{"formula": "β-aluminum titanate", "sg": "Cmcm", "xc": "r2SCAN", "mean atomic volume [Å^3/atom]": 10.2}
{"formula": "Cs2NaAs3O9", "sg": "R3", "xc": "DD-r2SCANH with spin-orbit coupling", "calculated energy band gap [eV]": 7.66}
{"formula": "VCuCs2Te3S", "sg": "Pbcm", "xc": "r2SCAN", "ρ [g cm⁻³]": 4.50, "E_coh [eV/atom]": 3.34}
{"formula": "Au3Dy3Sb4", "sg": "I-43d", "xc": "r2SCAN", "bulk modulus [GPa]": 89}
{"formula": "Cr5O12", "sg": "P21/c", "xc": "r2SCAN+U", "ρ [g cm⁻³]": 3.16, "decomposition energy ΔEd (compound minus competing phases) [meV/atom]": -8}
{"formula": "Sn2SbTe2", "sg": "Pmn21", "xc": "r2SCAN+rVV10", "G-modulus [GPa]": 25, "Young's modulus (Y) [GPa]": 61}
{"formula": "GeSbTe", "sg": "P3m1", "case": "temperature: 300, bands: hse06, carriers: electrons, doping: 19", "xc": "r2SCAN's bands fitted to HSE06's (with spin-orbit coupling)", "electronic band gap used (HSE06 hybrid functional, spin-orbit effects included) [eV]": 0.05}
{"formula": "CrFeO3", "sg": "R-3", "case": "(0001) surface", "xc": "r2SCAN+U", "E_vac − E_VBM [eV]": 4.80}